Computed values

HSE06-D3//r2SCAN+rVV10 predicts that SiH2I2 on pristine cubic (bixbyite) Y2O3(111) (intact molecule, surface coverage 0.52 nm^-2) (remark: not checked against measurements; at best metastable, as a reacted form is lower in r2SCAN+rVV10) has an energy of adsorption, negative when adsorption is favorable of -0.96 eV.
RPBE//rev-vdW-DF2 predicts that ZnI2 on the (111) surface of copper (remark: the same calculation in rev-vdW-DF2 missed its lab check; an adsorbate has partly split; close to its periodic image, so may depend on the cell's size; some starts fell apart, so it may be short-lived) has an Ead (negative = bound) of -0.52 eV and a formation energy relative to Zn(s), HI(g) and H2(g) of -2.10 eV.
rev-vdW-DF2 predicts that CH3C(CH3)C(CH3)CH3 on the (10-15) surface of ruthenium (remark: this method missed its lab check) has an Ead (negative = bound) of -1.94 eV and a formation energy referenced to gas-phase CH4 and H2 of 2.54 eV.
rev-vdW-DF2//r2SCAN+rVV10 gives OH adsorbed on an amorphous HfO2 surface carrying 6.7 F per nm² (intact molecule, surface coverage 0.84 nm^-2) (remark: not checked against measurements; one small patch, and a learned potential made the glass; the surface is metastable, as it has a lower form; a bond of the surface opens) an energy of adsorption, negative when adsorption is favorable of -1.89 eV.
vdW-DF2 gives atomic F adsorbed on bare Mo(110) (coverage 0.89 per nm²) (remark: the same calculation in r2SCAN+rVV10 missed its lab check) an energy of adsorption, negative when adsorption is favorable of -4.98 eV and a ΔE_ads relative to ½ F2(g) of -4.06 eV.
r2SCAN+rVV10 predicts that Ta(NMe2)5 adsorbed on dried amorphous SiO2, with strained, exposed Si and 1.4 free OH per nm² (intact molecule, surface coverage 0.69 nm^-2) (remark: this method missed its lab check; one small patch, and a learned potential made the glass; the surface is metastable, as it has a lower form; at best metastable, as a reacted form is lower in r2SCAN+rVV10) has an energy of adsorption, negative when adsorption is favorable of -1.71 eV.
HSE06-D3//r2SCAN+rVV10 gives acetic acid adsorbed on hydroxylated α-Al2O3(0001), with 15.3 bridging OH per nm² (intact molecule, surface coverage 0.73 nm^-2) (remark: not checked against measurements) an energy of adsorption, negative when adsorption is favorable of -1.02 eV.
optB88-vdW//rev-vdW-DF2 gives SiH3OC(CH3)(CHC(CH3)(O)) adsorption on Co/Si-terminated CoSi2(110) (remark: the same calculation in rev-vdW-DF2 missed its lab check; a lower, chelated state may have been missed; some starts fell apart, so it may be short-lived) an Ead (negative = bound) of -1.95 eV and a formation energy relative to CH4(g), H2O(g), SiH4(g) and H2(g) of 3.05 eV.
r2SCAN+rVV10 predicts that SiH4 adsorbed on Si(100)-(2×1), with one F on each dimer atom (coverage 0.85 per nm², intact) (remark: not checked against measurements) has an energy of adsorption, negative when adsorption is favorable of -0.24 eV.
r2SCAN+rVV10 predicts that the AlCl3/TiN(100) adsorption system with a bare substrate (intact molecule, surface coverage 0.86 nm^-2) (remark: this method missed its lab check; counts from the monomer, though the vapour can be largely dimers) has an energy of adsorption, negative when adsorption is favorable of -3.01 eV.
r2SCAN+rVV10//rev-vdW-DF2 predicts that HCOOH adsorbed on Rh(211) precovered with 1.7 hfac per nm² (1.78 nm² cell, hfac: hexafluoroacetylacetonate) (remark: the same calculation in rev-vdW-DF2 missed its lab check on clean surfaces; the search may have missed a lower arrangement of the layer; the slab's lower magnetic state isn't used) has an Ead (negative = bound) of -1.37 eV.
rev-vdW-DF2//r2SCAN+rVV10 gives SiBr4-adsorbed hydroxylated m-ZrO2 (-111) surface, 4.5 bridging OH groups/nm² (intact molecule, surface coverage 0.75 nm^-2) (remark: not checked against measurements; partly dissociated, with a bond stretched by over 18%; a bond of the surface opens) an energy of adsorption, negative when adsorption is favorable of -1.85 eV.
HSE06-D3//r2SCAN+rVV10 predicts that HCOOH/Ge(100)-p(2×2), clean surface with buckled dimers (intact molecule, surface coverage 0.78 nm^-2) (remark: the same calculation in r2SCAN+rVV10 missed its lab check) has an energy of adsorption, negative when adsorption is favorable of -0.83 eV.
RPBE-D3//r2SCAN+rVV10 predicts that acetone adsorbed on Si0.5Ge0.5(100)-(2×1), with one H on each dimer atom (intact molecule, surface coverage 0.82 nm^-2) (remark: not checked against measurements; one random arrangement of the alloy; at best metastable, as a reacted form is lower in r2SCAN+rVV10) has an energy of adsorption, negative when adsorption is favorable of -0.30 eV.
rev-vdW-DF2//r2SCAN+rVV10 gives GaMe3 adsorbed on amorphous Si3N4 with 4.3 NH2 and 4.3 NH per nm² (coverage 0.86 per nm², intact) (remark: not checked against measurements; one small patch, and a learned potential made the glass; the surface is metastable, as it has a lower form) an energy of adsorption, negative when adsorption is favorable of -1.07 eV.
r2SCAN+rVV10//rev-vdW-DF2 predicts that CH3CCH adsorbed on C49 TiSi2(021) with Si termination (a < c < b setting) (remark: the same calculation in rev-vdW-DF2 missed its lab check) has an Ead (negative = bound) of -2.43 eV and a formation energy referenced to gas-phase CH4 and H2 of 2.88 eV.
r2SCAN+rVV10//rev-vdW-DF2 gives (CH3)3CNH2 on tetragonal MoSi2(112) with Si termination (remark: the same calculation in rev-vdW-DF2 missed its lab check) an Ead (negative = bound) of -1.51 eV and a formation energy relative to CH4(g), NH3(g) and H2(g) of 1.42 eV.
rev-vdW-DF2//r2SCAN+rVV10 predicts that benzaldehyde adsorbed on diamond(100)-(2×1), with one H on each dimer atom (coverage 0.99 per nm², intact) (remark: not checked against measurements) has an energy of adsorption, negative when adsorption is favorable of -0.47 eV.
HSE06-D3//r2SCAN+rVV10 gives CF2 adsorbed on amorphous Si2N2O with 1.7 NH2, 3.4 OH and 3.4 NH per nm² (coverage 0.85 per nm², intact) (remark: not checked against measurements; one small patch, and a learned potential made the glass; the surface is metastable, as it has a lower form; at best metastable, as a reacted form is lower in r2SCAN+rVV10) an energy of adsorption, negative when adsorption is favorable of -0.79 eV.
r2SCAN+rVV10 gives N2H4 adsorbed at the fluorinated (10-10) face of wurtzite ZnO, 11.9 F per square nanometre (intact molecule, surface coverage 0.75 nm^-2) (remark: not checked against measurements; the surface is metastable, as it has a lower form; a bond of the surface opens) an energy of adsorption, negative when adsorption is favorable of -2.06 eV.
rev-vdW-DF2//r2SCAN+rVV10 gives adsorbed TMA on the clean GaP (110) facet (intact molecule, surface coverage 0.80 nm^-2) (remark: the same calculation in r2SCAN+rVV10 missed its lab check; counts from the monomer, though the vapour can be largely dimers) an energy of adsorption, negative when adsorption is favorable of -1.18 eV.
RPA@PBEsol//r2SCAN+rVV10 gives aniline adsorbed on a free monolayer of MoS2 (intact molecule, surface coverage 0.72 nm^-2) (remark: not checked against measurements) an energy of adsorption, negative when adsorption is favorable of -0.53 eV.
RPBE-D3//r2SCAN+rVV10 predicts that HfCp(NMe2)3 adsorbed on AlN(0001), with NH2 on three in four of the top Al atoms and NH3 on the rest (intact molecule, surface coverage 1.00 nm^-2) (remark: not checked against measurements; the slab has an unscreened polarization field) has an energy of adsorption, negative when adsorption is favorable of -0.78 eV.
RPBE-D3//r2SCAN+rVV10 gives CO on the chlorinated rutile TiO2(110) surface carrying 2.6 terminal and 2.6 bridging Cl atoms per nm² (intact molecule, surface coverage 0.87 nm^-2) (remark: not checked against measurements; depends on the slab's thickness) an energy of adsorption, negative when adsorption is favorable of -0.39 eV.